Calculated properties

DFT-r2SCAN predicts that neutral antisite Pb on the Ca sublattice (Pb_Ca) in CaPbSe4Sr2 (P2/m, no. 10) (32-atom supercell, elemental reference states) has an E_form of 3.30 eV.

DFT-PBEsol predicts that a neutral Al vacancy (V_Al) (site 1 of 3) in Al3N7Sc4 (Cm, no. 8) (42-atom supercell, elemental reference states) (remark: doubtful) has an E_form of 7.77 eV.

DFT-r2SCAN gives a neutral O vacancy (site 3 of 4) in KB2TaO6 (Pmn21) (40-atom cell, from the pure elements) an E_form of 6.01 eV.

DFT-PBEsol predicts that neutral antisite Zr on the Co sublattice (Zr_Co) in B2 CoZr (Pm-3m, no. 221) (32-atom cell, Zr-rich growth conditions) (remark: not the ground state) has an E_form of 1.15 eV.

AM05 gives a neutral Cu-on-As antisite in RbNaCuAs (P21/m) (32-atom cell, from the pure elements) an E_form of 3.70 eV.

r2SCAN+SOC gives a neutral B interstitial in Ba2Mg4In3Ga (P-4m2) (30-atom cell, from the pure elements) (remark: doubtful: it includes the strain energy of another functional's geometry) an E_form of 1.40 eV.

rVV10 predicts that a neutral H interstitial (H_i) in Br4InOTa (P1, no. 1) (28-atom supercell, elemental reference states) (remark: doubtful: it relaxed to a cell whose proportions differ from the given one's by over 8%) has an E_form of 0.88 eV.

DFT-PBEsol gives a neutral In vacancy (V_In) (next to 4 Au, 3 In and 3 Sn) in Au4In4SbSn3 (P1, no. 1) (36-atom supercell, elemental reference states) an E_form of 0.62 eV.

DFT-HSE06 gives a neutral Mg vacancy (V_Mg) (site 3 of 4) in CuMg7O8 (P4/mmm, no. 123) (32-atom supercell, elemental reference states) (remark: doubtful: it includes the strain energy of another functional's geometry) an E_form of 6.90 eV.

MACE-MPA-0 (machine-learned potential) gives neutral antisite Ni on the Mg sublattice (Ni_Mg) in GaMgNiSr (R3m, no. 160) (32-atom supercell, elemental reference states) an E_form of -0.08 eV.

AM05 predicts that a neutral Cs vacancy (V_Cs) in CsNa2SbSe4 (I-42m, no. 121) (32-atom supercell, elemental reference states) (remark: doubtful: it includes the strain energy of another functional's geometry) has an E_form of 4.14 eV.

MS-B86bl gives a neutral S vacancy (V_S) (6-fold site) in Bi3S2Te (P-3m1, no. 164) (48-atom supercell, elemental reference states) (remark: doubtful: it includes the strain energy of another functional's geometry) an E_form of 1.71 eV.

DFT-r2SCAN predicts that neutral antisite Rh on the Ce sublattice (Rh_Ce) in Ce4Rh12Si (Im-3m, no. 229) (34-atom supercell, elemental reference states) has an E_form of 3.95 eV.

DFT-HSE06 gives neutral antisite Ga on the Mg sublattice (Ga_Mg) in GaMg2Ti (P4/mmm, no. 123) (32-atom supercell, elemental reference states) (remark: doubtful: it includes the strain energy of another functional's geometry) an E_form of -0.88 eV.

DFT-r2SCAN gives neutral antisite Bi on the Te sublattice (Bi_Te) (site 4 of 5) in BiLa4Te7 (P-4m2, no. 115) (24-atom supercell, elemental reference states) an E_form of 2.06 eV.

DFT-PBEsol gives a neutral H interstitial (H_i) in FeNi14Si (P4/mmm, no. 123) (32-atom supercell, elemental reference states) an E_form of -0.18 eV.

r2SCAN-L gives a neutral Ti vacancy (V_Ti) (site 3 of 4) in Se5Ti3 (P-1, no. 2) (32-atom cell, Ti-rich growth conditions) (remark: doubtful: it includes the strain energy of another functional's geometry) an E_form of 3.18 eV.

PET-OMat-S (machine-learned potential) predicts that a neutral Hf vacancy (14-fold site) in Hf6FeGe2 (P31m) (27-atom cell, from the pure elements) has an E_form of 2.23 eV.

DFT-PBEsol gives neutral antisite Li on the Ru sublattice (Li_Ru) in LiO6RuSc2 (P2_1/c, no. 14) (40-atom supercell, elemental reference states) (remark: not the ground state) an E_form of 2.21 eV.

MACE-MPA-0 (machine-learned potential) predicts that neutral antisite Al on the Ga sublattice (Al_Ga) (site 3 of 3) in AlGa3In2Sb6 (Pm, no. 6) (24-atom supercell, elemental reference states) has an E_form of -0.03 eV.

r2SCAN+SOC predicts that a neutral Mo vacancy in MoIr5Al4 (P4/mmm) (40-atom cell, from the pure elements) (remark: doubtful: it includes the strain energy of another functional's geometry) has an E_form of 3.07 eV.

DFT-PBEsol gives the neutral Pd self-interstitial (Pd_i) in InPd2SiSr (P4/nmm, no. 129) (30-atom supercell, elemental reference states) an E_form of 0.80 eV.

DFT (LDA) predicts that a neutral Cu vacancy (V_Cu) (site 1 of 2) in Cu4ScY5 (P4/mmm, no. 123) (40-atom supercell, elemental reference states) (remark: doubtful: it includes the strain energy of another functional's geometry) has an E_form of 1.26 eV.

r2SCAN+rVV10 gives a neutral Ni vacancy (V_Ni) in Hf2NiSi2 (P4/mbm, no. 127) (30-atom supercell, elemental reference states) (remark: doubtful: it includes the strain energy of another functional's geometry) an E_form of 2.92 eV.

r2SCAN+rVV10 predicts that neutral antisite Ni on the S sublattice (Ni_S) (site 2 of 4) in NiS4Zr2 (Cm, no. 8) (35-atom supercell, elemental reference states) has an E_form of 4.31 eV.

DFT-HSE06 gives a neutral Sc vacancy (14-fold site) in Sc6PtSn2 (P31m) (27-atom cell, from the pure elements) (remark: doubtful: it includes the strain energy of another functional's geometry) an E_form of 2.35 eV.

DFT-r2SCAN gives a neutral Fe vacancy (V_Fe) (next to 8 Fe) in Fe3Ir (Fm-3m, no. 225) (32-atom cell, Ir-rich growth conditions) an E_form of 1.54 eV.

PET-MAD-S 1.6 (machine-learned potential) gives a neutral Cu vacancy (V_Cu) in Cu2In (Fd-3m, no. 227) (24-atom cell, In-rich growth conditions) an E_form of 0.68 eV.

DFT-HSE06 predicts that neutral antisite Ge on the Mo sublattice (Ge_Mo) (site 2 of 3) in GeMo5Nb6 (C2/m, no. 12) (24-atom supercell, elemental reference states) (remark: doubtful: it includes the strain energy of another functional's geometry) has an E_form of -0.42 eV.

DFT-PBEsol predicts that a neutral La vacancy (V_La) in Ga4IrLa2Pt3 (P-4m2, no. 115) (30-atom supercell, elemental reference states) has an E_form of 4.37 eV.

r2SCAN-L predicts that a neutral Ar interstitial (Ar_i) in CN4Ti8 (R-3m, no. 166) (26-atom supercell, elemental reference states) (remark: doubtful: it includes the strain energy of another functional's geometry) has an E_form of 7.70 eV.

MACE-MPA-0 (machine-learned potential) gives neutral antisite P on the Ru sublattice (P_Ru) (11-fold site) in P4Ru6Y (P-6m2, no. 187) (33-atom supercell, elemental reference states) an E_form of 2.01 eV.